- amorphous SiO2 surface with OSiMe3 and OH coverages of 2.1 and 2.1 nm⁻², respectively, etch step (*O)3Si(OH) + HF(g) + HF(g) → (*O)2SiF(OH) + *OH + HF(g) (HF breaking the Si-O back bond, with a second HF as the proton's relay), initial d(Si-O) = 1.60, 1.61, 1.62, 1.65 Å at the reacting Si, 1.60 Å bond broken, cell area 1.45 nm²: HSE06-D3(BJ)//r²SCAN+rVV10 (remark: not checked against measurements; a better way to the gas may need less; one patch of a glass that a learned potential made; one site of one small amorphous model) desorption energy of the gaseous product 0.40 eV
- alpha-quartz GeO2 in P3121, N on O's site next to interstitial H, charge 0, atom: Ge with 3 O at 1.76 Å and 1 N at 1.81 Å, 1.8 Å from the defect: HSE06 ΔSCF on r²SCAN geometries (remark: such values missed their lab check) core-level Ge 2p binding-energy shift (relative to the perfect crystal) -0.27 eV
- NO adsorbed on Si0.5Ge0.5(100), with OH on each dimer's Si and H on its Ge, on alternate sides of the row, coverage 0.82 per nm², intact: r²SCAN+rVV10 (remark: not checked against measurements; one random arrangement of the alloy; at best metastable, as a reacted form is lower in r2SCAN+rVV10) adsorption energy (negative if bound) -0.26 eV
- initially bare SrO-terminated tetragonal SrTiO3(001) surface with 2 F in place of each of 7.4 O per nm², removal of one surface atom as SrF2(g), A = 1.21 nm² per surface cell: r²SCAN+rVV10 (remark: not checked against measurements; a rebuilt layer, which a real surface needn't reach; an upper bound) removal energy (at the easiest site found, with any ligands taken from the surface) 4.62 eV
- amorphous In-Ga-Zn oxide (In:Ga:Zn = 1:1:2), O atom (bonded to 2 In and 1 Zn; 3.49 Å from the defect) at interstitial H (charge +1; as a hydroxyl; nearest metals Ga at 2.5 Å, In at 2.6 Å, In at 2.7 Å, Ga at 2.9 Å and Zn at 3.0 Å): HSE06 on r²SCAN geometries (remark: such values missed their lab check; a learned potential made the glass) quadrupole coupling C_Q of ¹⁷O 5.84 MHz
- wurtzite GaN, Mn dopant on a Ga site neighboring a P dopant on a N site (Mn_Ga–P_N), charge +2, spin 1, about C3v symmetry, nucleus: Ga with 4 N at 1.94 to 1.98 Å, 4.82 Å from the atom with the most spin: HSE06 (remark: the isotropic part lacks core polarization) principal ⁶⁹Ga hyperfine value (smallest in size) 1.00 MHz, principal ⁶⁹Ga hyperfine value (middle in size) 1.00 MHz, principal ⁶⁹Ga hyperfine value (largest in size) 2.19 MHz
- α-GeSe, Sn dopant on a Se site (Sn_Se): HSE06 transition level above valence band (+2/0) 0.32 eV, transition level below conduction band (+2/0) 1.04 eV
- slab of Ge(111) whose top-layer atoms are each capped with one H, etch step (*Ge)3GeBr + HBr(g) → (*Ge)2GeBr2 + *GeH (HBr breaking the Ge-Ge back bond), 1.25 nm² slab model: HSE06-D3(BJ)//r²SCAN+rVV10 (remark: r2SCAN+rVV10 missed its lab check on barriers) activation barrier (from the adsorbed state) 2.03 eV, transition-state energy (relative to the separated reactants) 1.74 eV, reverse barrier 1.29 eV
- 3C-SiC, Si antisite on the C site (Si_C), 3C polytype, charge +1, spin 1/2, about Cs symmetry, nucleus: Si with 3 C at 1.85 Å and 1 Si at 2.24 Å, 2.24 Å from the atom with the most spin: r²SCAN on HSE06 geometries net spin on the atom (in its Voronoi cell) 0.117 electrons
- wurtzite AlN in P63mc, Sc on Al's site next to a vacancy of Al, charge 0, spin 3/2, about Cs symmetry, nucleus: Al with 4 N at 1.86 to 1.89 Å, 3.8 Å from the atom with the most spin, mean of 2 alike: DD-PBE0 on HSE06 geometries (remark: the isotropic part lacks core polarization) isotropic ²⁷Al hyperfine coupling a -7.92 MHz, axial ²⁷Al hyperfine coupling b (A∥ = a + 2b) 0.43 MHz
- Al(hfac) adsorbed on Al/Cu-terminated η2-CuAl(001) (axes b < c < a), hfac: hexafluoroacetylacetonate: optB88-vdW//rev-vdW-DF2 (remark: the same calculation in rev-vdW-DF2 missed its lab check) formation energy (against Al(s), H2O(g), CH4(g), HF(g) and H2(g)) 5.82 eV
- bare (111)-oriented platinum surface, surface Pt atom (bonded to H and 9 Pt; level with the adsorbate-free surface's top heavy atom; one of 3 alike) beside the adsorbed product of the step Et* → CH2=CH2* + H* (earlier: Et is adsorbed alone), adsorbed at a surface density of 0.94 × 10¹⁴ per cm²: RPBE ΔSCF on r²SCAN+rVV10 geometries (remark: the program warned about the relaxation's electronic state; the product may have lower forms) core-level Pt 4f7/2 binding energy (from the Fermi level, calibrated to one measured line) 70.84 eV, core-level Pt 4f7/2 binding-energy shift (relative to the substrate's own line) -0.22 eV
- Si(100)-(2×1), with one F on each dimer atom, one impact of a neutral 25 eV Ne atom, incident along the normal, aimed at a point 0.1 Å from the highest Si atom, on a line that passes 0.59 Å from F 1.5 Å above the top and 0.10 Å from Si at the top, slab at 0 K, depths below the host's highest atom, negative above it: r²SCAN molecular dynamics (remark: one trajectory, not a mean) kinetic energy of the slab (at 0.8 fs) 0.00 eV, kinetic energy of the slab (at 5.1 fs) 0.00 eV, kinetic energy of the slab (at 9.3 fs) 0.14 eV, kinetic energy of the slab (at 13.4 fs) 5.32 eV, kinetic energy of the slab (at 15.9 fs) 12.03 eV, kinetic energy of the slab (at 23.6 fs) 16.65 eV
- hydroxyl-covered wurtzite-type ZnO(0001) bearing 5.6 bridge-bonded OH groups per square nanometer, surface Zn atom (bonded to 3 O, and to O of the adsorbate; 1.2 Å below the adsorbate-free surface's top heavy atom) beside the adsorbed product of the step O-Sn(NMe2)3* + H2O → O-Sn(NMe2)2(OH)* + HNMe2 (earlier: Sn(NMe2)4 binds at O-H and loses NMe2 as HNMe2), adsorbed at a surface density of 0.92 × 10¹⁴ per cm²: r²SCAN on r²SCAN+rVV10 geometries (remark: the slab has an unscreened polarization field; the product may have lower forms) Bader charge of Zn (ground state) 1.31 e, Bader charge of Zn (with the core hole, counting its charge) 1.89 e
- amorphous indium gallium oxide with an atomic In:Ga ratio of 1:1, In atom (bonded to 5 O at 2.10 to 2.15 Å), non-defective cell, melt-quench realization 6: HSE06 on r²SCAN geometries (remark: such values missed their lab check, which had only other elements; a learned potential made the glass) quadrupole coupling C_Q of ¹¹⁵In 205 MHz
- H-covered Ru(0001) (θ = 1 ML, fcc sites), F atom (bonded to Ru of the surface; F-surface Ru 2.10 Å) of reacted ClF3 (split into ClF2 (on Ru) and F (on Ru)), adsorbed at a surface density of 0.99 × 10¹⁴ per cm²: r²SCAN ΔSCF on r²SCAN+rVV10 geometries (remark: not checked against measurements; other products may be lower) core-level F 1s binding-energy shift (relative to F bonded to Cl in gaseous ClF3, a mean over 3 such atoms, after adding the adsorbate-free surface's work function) -5.67 eV, initial-state part of the F 1s shift (relative to F bonded to Cl in gaseous ClF3, a mean over 3 such atoms, after adding the adsorbate-free surface's work function) -2.26 eV, final-state (screening) part of the F 1s shift (relative to F bonded to Cl in gaseous ClF3, a mean over 3 such atoms, after adding the adsorbate-free surface's work function) -3.41 eV
- HfZrO4 in Pc, Sc dopant on a Hf site neighboring an O vacancy (Sc_Hf–V_O), polar orthorhombic phase, Hf and Zr in alternate (001) planes, charge 0, spin 1/2, on the O site with 2 Hf and 1 Zr at a mean 2.11 Å, about C1 symmetry, nucleus: O with 2 Hf at 2.09 to 2.34 Å and 2 Zr at 2.18 to 2.22 Å, 2.22 Å from the atom with the most spin: DD-PBE0 on HSE06 geometries (remark: the sign means little, as η is near 1) quadrupole coupling eQVzz/h of ¹⁷O -0.98 MHz
- amorphous gallium zinc oxide with an atomic Ga:Zn ratio of 1:2, Ga atom (bonded to 4 O; 2.53 Å from the defect) at an O vacancy holding two H (charge +2; as one H on metal and a hydroxyl; the missing O was bonded to 1 Ga and 3 Zn; nearest metals Zn at 1.7 Å, Zn at 2.0 Å, Zn at 2.9 Å, Ga at 3.0 Å and Zn at 3.1 Å): r²SCAN (remark: not checked against measurements; a learned potential made the glass; includes a lasting rearrangement of the glass; without the cell's charged background, about 0.2 eV higher per unit of positive charge; with the core hole its sign may differ) initial-state Ga 1s binding-energy shift (relative to its element's mean in the defect-free film) -0.21 eV, initial-state Ga 1s binding-energy shift (relative to the same atom without the defect) 0.39 eV
- NH2/NH-terminated β-Si3N4(10-10) with 4.5 NH2 nm⁻² and 4.5 NH nm⁻², C atom (bonded to 3 H and Al; C-Al 1.96 Å) of intact adsorbed AlMe2Cl, adsorbed at a surface density of 0.76 × 10¹⁴ per cm²: r²SCAN ΔSCF on r²SCAN+rVV10 geometries (remark: not checked against measurements) core-level C 1s binding-energy shift (relative to C bonded to 3 H and Al in gaseous AlMe2Cl) -2.23 eV, initial-state part of the C 1s shift (relative to C bonded to 3 H and Al in gaseous AlMe2Cl) -1.41 eV, final-state (screening) part of the C 1s shift (relative to C bonded to 3 H and Al in gaseous AlMe2Cl) -0.82 eV
- gaseous GaMeBr, name: bromo(methyl)gallium: binary-encounter-Bethe (BEB) theory on G0W0 levels//ωB97X-D3(BJ) (remark: this method missed its lab check) peak total electron-impact ionization cross section 11.0 Å²
- diamond-structure Ge (Fd-3m) in which Cd replaces 1.56% of the atoms (N_Cd = 6.8×10²⁰ cm⁻³), periodic dopants in charge state q = 0, undoped lattice parameters from r2SCAN, w/o SOC, CB edge taken as Ec(L): TASK on r²SCAN geometries (remark: not checked against measurements) dopant scattering potential for holes (rms matrix element times cell volume, between states 0.55 Å⁻¹ apart and 0.38 eV from the band edge) 200 eV Å³
- amorphous Al2O3 on an amorphous SiO2 substrate, O atom (bonded to 1 Si at 1.70 Å and 2 Al at 1.85 to 1.94 Å; 4.7 Å from the defect's centre; 0.8 Å into the amorphous Al2O3 from the interface) at an O vacancy (charge +2; 2.6 Å into the amorphous Al2O3 from the interface) in a stack: r²SCAN ΔSCF on HSE06 geometries (remark: atoms' shifts narrowly missed their lab check; one small model of the interface) core-level O 1s binding-energy shift (relative to the same atom without the defect) 2.81 eV
- bare Co(0001), band of the Mo-F stretch of F bonded to Mo (one mode per cell) at the reacting site after the step MoF6 → MoF5* + F*, 0.8 nm² cell: r²SCAN+rVV10 (remark: not checked against measurements; the product may have lower forms) infrared intensity (per cell, field normal to the surface) 84 km/mol
- the reaction Mo(NH3)(PF3)2* → Mo(PF3)2* + NH3* on Mo/N-terminated β-Mo2N(001): r²SCAN+rVV10//rev-vdW-DF2 (remark: the same calculation in rev-vdW-DF2 missed its lab check) activation barrier from the adsorbed reactant 0.80 eV
- hexagonal La2O3 in P-3m1, F on O's site next to a vacancy of O, charge -1, spin 1, on the O site with 6 La at a mean 2.73 Å and the O site with 4 La at a mean 2.39 Å, about Cs symmetry, nucleus: La with 6 O at 2.31 to 2.75 Å and 1 F at 2.93 Å, 3.71 Å from the atom with the most spin: HSE06 (remark: hardly checked against measurements for such a metal; the orbital term is left out, and may be large; the isotropic part lacks core polarization) principal ¹³⁹La hyperfine value (smallest in size) 84.8 MHz, principal ¹³⁹La hyperfine value (middle in size) 85.7 MHz, principal ¹³⁹La hyperfine value (largest in size) 116 MHz
- bare α-Al2O3(1-102), ordered monolayer of the carboxylic acid C11H5F17O2 (R-COOH → RCOO* + H*, R = 1H,1H,2H,2H-perfluorodecyl, H* on a surface anion), 3.08 molecules per nm², 3 per cell: rev-vdW-DF2 (remark: this kind of calculation missed its lab check) monolayer thickness (from the uncoated surface's top atom to the molecules', not counting H) 12.8 Å
- Ru2Al3 in I4/mmm, Ag diffusing by the vacancy mechanism, substitutional on the Al site, paired with V_Al: PBEsol on r²SCAN geometries (remark: not checked against measurements; an upper bound; activation energies built on it missed their lab check) migration barrier (within the (001) plane) 1.00 eV, upper bound on the migration barrier (in all three dimensions) 2.54 eV, top of the highest hop in which the guest moves (above the lowest guest-vacancy pair) 0.14 eV
- isolated Na atom on suspended defect-free graphene, strained 4% biaxially in tension: r²SCAN+rVV10 (remark: this method missed its lab check) binding energy (at its deepest site, against the free atom, positive if bound) 1.32 eV, energy relative to the free atom (at the transition state for passing through) 10.99 eV, energy relative to bulk Na (at its deepest site) -0.19 eV, energy relative to bulk Na (at the transition state for passing through) 12.12 eV
- free-standing 1T-HfSe2 monolayer with Fe at the Hf site: rev-vdW-DF2 most stable charge with Fermi level in mid gap -1 e
- Si dangling bond (backed by three O) with added OH near the interface of SiO2 on Si0.75Ge0.25(001) strained to Si, z = 3.6 Å into amorphous SiO2, with z = 0 at interface 2: HISS (remark: one site in one model; shallow levels aren't counted; a lower structure may be missing) stable charge across the gap of Si0.75Ge0.25 0.00 e
- oxygen interstitial close to the amorphous HfO2/amorphous Al2O3 interface, 1.7 Å from interface 1 in a-Al2O3, coordinated by 2 Al and 1 Hf in the +2 charge state and by 3 Al in the -2 charge state: HISS (remark: one site in one model; a metastable level in HSE06; includes a wider rearrangement of the stack; its depth differs with its charge; the same calculation in HSE06 missed its lab check) transition level above valence band of amorphous HfO2 (-1/-2) 2.15 eV
- monoclinic Ga2O3, Os dopant on a Ga site (Os_Ga), charge +2, spin 3/2, on the Ga site with 6 O at a mean 2.00 Å, about Cs symmetry, nucleus: Ga with 4 O at 1.81 to 1.93 Å, 3.47 Å from the atom with the most spin, mean of 2 alike: PBEsol on HSE06 geometries (remark: the isotropic part lacks core polarization) isotropic ⁶⁹Ga hyperfine coupling a 10.9 MHz, axial ⁶⁹Ga hyperfine coupling b (A∥ = a + 2b) 1.07 MHz